DFT results

compound	symmetry	method	remark	result
CaFeLiN2	No. 14	r²SCAN	-	hole mass in the heaviest direction 3.86 mₑ; holes' distance to the next band at their edge 0.20 eV; electrons' least distance to the next band, among the states near their edge 0.00 eV; holes' least distance to the next band, among the states near their edge 0.00 eV; distance from the electrons' edge to the other spin's 0.00 eV; distance from the holes' edge to the other spin's 0.00 eV
Pb3Ti2O7	Imm2	r²SCAN	-	hole mass in the heaviest direction 8.30 mₑ; holes' distance to the next band at their edge 0.53 eV; electrons' least distance to the next band, among the states near their edge 0.00 eV; holes' least distance to the next band, among the states near their edge 0.40 eV
chalcopyrite silver aluminium sulfide	-	r²SCAN	-	hole mass in the heaviest direction 3.55 mₑ; holes' distance to the next band at their edge 0.40 eV; least vertical distance from the electrons' band to the next, near its edge 0.65 eV; holes' least distance to the next band, among the states near their edge 0.24 eV; distance from the electrons' edge to the other spin's 0.00 eV; distance from the holes' edge to the other spin's 0.00 eV
AsCsMn	No. 129	r2SCAN+rVV10	or more	hole mass in the heaviest direction 50 mₑ
CaO6SnTe	No. 149	r²SCAN	-	hole mass in the heaviest direction 8.84 mₑ; holes' distance to the next band at their edge 0.38 eV; electrons' least distance to the next band, among the states near their edge 3.06 eV; holes' least distance to the next band, among the states near their edge 0.12 eV; distance from the electrons' edge to the other spin's 0.00 eV; distance from the holes' edge to the other spin's 0.00 eV
Cd3LaSe5Tl	No. 156	r2SCAN+rVV10	-	hole mass in the heaviest direction 1.25 mₑ; holes' distance to the next band at their edge 0.66 eV; electrons' least distance to the next band, among the states near their edge 0.73 eV; holes' least distance to the next band, among the states near their edge 0.41 eV; distance from the electrons' edge to the other spin's 0.00 eV; distance from the holes' edge to the other spin's 0.00 eV
CuPb4RbTe5	No. 82	r²SCAN	-	hole mass in the heaviest direction 2.05 mₑ; density-of-states mass of the holes 6.34 mₑ; holes' distance to the next band at their edge 0.14 eV; holes' least distance to the next band, among the states near their edge 0.00 eV; complexity factor of the electrons 6.4
Cl2Sn2Te	No. 166	r2SCAN+rVV10	-	hole mass in the heaviest direction 1.01 mₑ; holes' distance to the next band at their edge 0.98 eV; electrons' least distance to the next band, among the states near their edge 0.64 eV; holes' least distance to the next band, among the states near their edge 0.88 eV; distance from the electrons' edge to the other spin's 0.00 eV; distance from the holes' edge to the other spin's 0.00 eV
lanthanum oxytelluride	No. 139	r²SCAN	-	hole mass in the heaviest direction 2.42 mₑ; holes' distance to the next band at their edge 1.12 eV; electrons' least distance to the next band, among the states near their edge 0.11 eV; holes' least distance to the next band, among the states near their edge 0.00 eV; distance from the electrons' edge to the other spin's 0.00 eV; distance from the holes' edge to the other spin's 0.00 eV
NaP3Rb	No. 69	r²SCAN	-	hole mass in the heaviest direction 1.638 mₑ; holes' distance to the next band at their edge 1.09 eV; complexity factor of the electrons 1.7
NaSe3YZn	No. 63	r2SCAN+rVV10	-	hole mass in the heaviest direction 3.32 mₑ; holes' distance to the next band at their edge 0.02 eV; electrons' least distance to the next band, among the states near their edge 0.19 eV; holes' least distance to the next band, among the states near their edge 0.00 eV
BrInTe	No. 14	r2SCAN+rVV10	-	hole mass in the heaviest direction 2.09 mₑ; holes' distance to the next band at their edge 0.38 eV; electrons' least distance to the next band, among the states near their edge 0.00 eV; holes' least distance to the next band, among the states near their edge 0.24 eV; mean electron mass within the layers 0.64 mₑ